Ba2Bi2S5 [C2/m] was studied in r2SCAN+rVV10, where its one-dimensional r.m.s. amplitude of vibration of barium atoms at 298 K equals 0.120 angstrom, its one-dimensional r.m.s. amplitude of vibration of bismuth atoms at 298 K equals 0.111 angstrom and its one-dimensional r.m.s. amplitude of vibration of sulfur atoms at 298 K equals 0.122 angstrom.

Within r2SCAN+U, monoclinic NiMgP₂O₇ [C2] is found to have a one-dimensional r.m.s. amplitude of vibration of magnesium atoms at 298 K of 0.088 angstrom, a one-dimensional r.m.s. amplitude of vibration of nickel atoms at 298 K of 0.078 angstrom, a one-dimensional r.m.s. amplitude of vibration of phosphorus atoms at 298 K of 0.068 angstrom and a one-dimensional r.m.s. amplitude of vibration of oxygen atoms at 298 K of 0.106 angstrom.

Within r2SCAN+U, NiU2O6 [P321] is found to have a one-dimensional r.m.s. amplitude of vibration of nickel atoms at 298 K of 0.072 angstrom, a one-dimensional r.m.s. amplitude of vibration of uranium atoms at 298 K of 0.060 angstrom and a one-dimensional r.m.s. amplitude of vibration of oxygen atoms at 298 K of 0.088 angstrom.

Within r²SCAN, KCuO [I4/mmm] is found to have a one-dimensional r.m.s. amplitude of vibration of potassium atoms at 298 K of 0.131 angstrom, a one-dimensional r.m.s. amplitude of vibration of copper atoms at 298 K of 0.118 angstrom and a one-dimensional r.m.s. amplitude of vibration of oxygen atoms at 298 K of 0.123 angstrom.